First-principles data

compound  symmetry  system  theory  remark  result
AlSb  -  H at the Sb position (H_{Sb}), zero net charge, vacancy-interstitial-type complex with hydrogen off-center, concentration 1x10^20 cm^-3  PBEsol (partly with r2SCAN force constants) + T-matrix and Boltzmann transport  the same calculation in r2SCAN missed its lab check; rough, as an atom is too loosely held to be harmonic  κ_lat at 300 K with the defects modeled as pure mass disorder 25.6 W m-1 K-1; lattice thermal conductivity at 300 K with defect scattering from force-constant changes only 7.42 W m-1 K-1
3C-SiC  -  Re at the C position (Re_{C}), net charge +1, 2 unpaired e⁻, Re relaxes away from the ideal site, 1E20 defects/cc, no scattering by free electrons or holes  r2SCAN + T-matrix and Boltzmann transport  this method missed its lab check on dopants that give free carriers; the defect's scattering is probably a little low; leaves out scattering by the defect's spin or reorientation  κ_L (300 K, boundary MFP 20 nm) 26.1 W m-1 K-1; κ_L (300 K, boundary MFP 100 nm) 49.8 W m-1 K-1; κ_L (300 K, boundary MFP 1000 nm) 70.7 W m-1 K-1
AlN  -  Ta at the Al position (Ta_{Al}), spin-1/2 defect with q = +1, phonon-electron scattering omitted, mean over crystal directions  PBEsol (partly with r2SCAN force constants) + T-matrix and Boltzmann transport  the same calculation in r2SCAN missed its lab check on dopants that give free carriers; the defect's scattering is probably a little low; leaves out scattering by the defect's spin or reorientation; from a small supercell, whose images affect the defect strongly; the force constants are rough; sensitive to a small gap between the defect's levels  lattice thermal conductivity at 300 K for a defect concentration of 1 × 10¹⁷ cm⁻³ 309 W m-1 K-1; lattice component of the thermal conductivity at 300 K with 1 × 10¹⁸ defects per cm³ 287 W m-1 K-1; phonon thermal conductivity at 300 K and a defect density of 1 × 10¹⁹ cm⁻³ 216 W m-1 K-1; κ_L at 300 K with 1 × 10²⁰ defects/cm³ 94.6 W m-1 K-1; phononic thermal conductivity at 300 K with 1 × 10²¹ defects per cubic centimetre 23.1 W m-1 K-1
rutile SnO₂  -  Be at the Sn position (Be_{Sn}), charge state -2, off-center Be, free-carrier scattering neglected, defect concentration 1×10²⁰ cm⁻³, directionally averaged  r2SCAN + T-matrix and Boltzmann transport  this method missed its lab check on dopants that give free carriers; the defect's scattering is probably a little low  κ_L (300 K, boundary MFP 20 nm) 8.94 W m-1 K-1; κ_L (300 K, boundary MFP 100 nm) 14.4 W m-1 K-1; κ_L (300 K, boundary MFP 1000 nm) 21.1 W m-1 K-1
c-In₂O₃  -  C in an interstitial position (Cᵢ), charge state +4, free-carrier scattering neglected, defect concentration 1 × 10²⁰ cm⁻³  PBEsol (partly with r2SCAN force constants) + T-matrix and Boltzmann transport  the same calculation in r2SCAN missed its lab check on dopants that give free carriers; the defect's scattering is probably a little low  κ_L (300 K, massless defect, IFC perturbation only) 8.15 W m-1 K-1
diamond (C)  -  Mg at a substitutional site (Mg_{C}), neutral defect with 2 unpaired electrons  r2SCAN + T-matrix and Boltzmann transport  this method missed its lab check; leaves out scattering by the defect's spin or reorientation; rough, as its spin state depends on the k-points; rough, as a distortion around the defect is nearly unstable; sensitive to a small gap between the defect's levels  lattice thermal conductivity at 300 K for a defect concentration of 1 × 10¹⁷ cm⁻³ 2250 W m-1 K-1; lattice component of the thermal conductivity at 300 K with 1 × 10¹⁸ defects per cm³ 1910 W m-1 K-1; phonon thermal conductivity at 300 K and a defect density of 1 × 10¹⁹ cm⁻³ 1050 W m-1 K-1; κ_L at 300 K with 1 × 10²⁰ defects/cm³ 270 W m-1 K-1
alpha-Ga2O3  R-3c  P on O's site, charge +5, P relaxed off the site, like an interstitial beside a vacancy, no free-carrier scattering, averaged over directions  PBEsol (partly with r2SCAN force constants) + T-matrix and Boltzmann transport  the same calculation in r2SCAN missed its lab check on dopants that give free carriers; the defect's scattering is probably a little low  lattice thermal conductivity at 300 K for a defect concentration of 1 × 10¹⁷ cm⁻³ 15.2 W m-1 K-1; lattice component of the thermal conductivity at 300 K with 1 × 10¹⁸ defects per cm³ 15.1 W m-1 K-1; phonon thermal conductivity at 300 K and a defect density of 1 × 10¹⁹ cm⁻³ 13.9 W m-1 K-1; κ_L at 300 K with 1 × 10²⁰ defects/cm³ 9.36 W m-1 K-1; phononic thermal conductivity at 300 K with 1 × 10²¹ defects per cubic centimetre 4.17 W m-1 K-1
ZnInGaO₄  R3m, No. 160  Ag at the Ga position (Ag_{Ga}), ordered approximant, 1×10²⁶ neutral defects/m³  r2SCAN + T-matrix and Boltzmann transport  this method missed its lab check; the real, disordered material conducts heat much less well  lattice thermal conductivity perpendicular to the c axis at 300 K 20.9 W m-1 K-1; lattice thermal conductivity along the c axis at 300 K 15.3 W m-1 K-1
monoclinic HfO2  P21/c  Ni on Hf's site, charge -2, 2 unpaired electrons, no free-carrier scattering, 1e20 defects/cm³, averaged over directions  HSE06 (partly with r2SCAN force constants) + T-matrix and Boltzmann transport  the same calculation in r2SCAN missed its lab check on dopants that give free carriers; leaves out scattering by the defect's spin or reorientation; the host's anharmonic force constants fit less well than usual  κ_lat at 300 K with the defects modeled as pure mass disorder 12.4 W m-1 K-1
ZnO  -  N at the O position (N_{O}), neutral spin-1/2 center, direction-averaged  r2SCAN + T-matrix and Boltzmann transport  this method missed its lab check; leaves out scattering by the defect's spin or reorientation; the change in the bonds probably reaches beyond the atoms calculated  lattice thermal conductivity at 300 K for a defect concentration of 1 × 10¹⁷ cm⁻³ 48.1 W m-1 K-1; lattice component of the thermal conductivity at 300 K with 1 × 10¹⁸ defects per cm³ 48.0 W m-1 K-1; phonon thermal conductivity at 300 K and a defect density of 1 × 10¹⁹ cm⁻³ 47.3 W m-1 K-1; κ_L at 300 K with 1 × 10²⁰ defects/cm³ 41.8 W m-1 K-1; phononic thermal conductivity at 300 K with 1 × 10²¹ defects per cubic centimetre 22.9 W m-1 K-1
beta-Si3N4  P63/m  K on Si's site, charge -3, K relaxed off the site, like an interstitial beside a vacancy, no free-carrier scattering, 1e20 defects/cm³, averaged over directions  PBEsol (partly with r2SCAN force constants) + T-matrix and Boltzmann transport  the same calculation in r2SCAN missed its lab check on dopants that give free carriers; the defect's scattering is probably a little low; this method makes the pure crystal's conductivity far too high; rough, as a distortion around the defect is nearly unstable  lattice thermal conductivity at 300 K with defect scattering from force-constant changes only 65.2 W m-1 K-1
InN  -  Si at the In position (Si_{In}), charge state +1, free-carrier scattering neglected, defect concentration 1 × 10²⁰ cm⁻³  PBEsol (partly with r2SCAN force constants) + T-matrix and Boltzmann transport  the same calculation in r2SCAN missed its lab check on dopants that give free carriers; the defect's scattering is probably a little low; the host's gap nearly or wholly closes in this functional  lattice thermal conductivity perpendicular to the c axis at 300 K 57.0 W m-1 K-1; lattice thermal conductivity along the c axis at 300 K 61.0 W m-1 K-1
zinc-blende BP  -  N in an interstitial position (Nᵢ), defect charge -1, carrier-phonon scattering not included  HSE06 (partly with r2SCAN force constants) + T-matrix and Boltzmann transport  the same calculation in r2SCAN missed its lab check on dopants that give free carriers; may not be converged in the phonon mesh; from a small supercell, whose images affect the defect strongly; rough, as an atom is too loosely held to be harmonic  lattice thermal conductivity at 300 K for a defect concentration of 1 × 10¹⁷ cm⁻³ 535 W m-1 K-1; lattice component of the thermal conductivity at 300 K with 1 × 10¹⁸ defects per cm³ 526 W m-1 K-1; phonon thermal conductivity at 300 K and a defect density of 1 × 10¹⁹ cm⁻³ 465 W m-1 K-1; κ_L at 300 K with 1 × 10²⁰ defects/cm³ 279 W m-1 K-1; phononic thermal conductivity at 300 K with 1 × 10²¹ defects per cubic centimetre 101 W m-1 K-1